Within rigid-ion Morse (force field), monoclinic ordered Sn0.5Ge0.25Si0.25O2 (Pm, monoclinic) (-3% biaxial strain in the (001) plane) is found to have a volume of 10 Å³ per atom.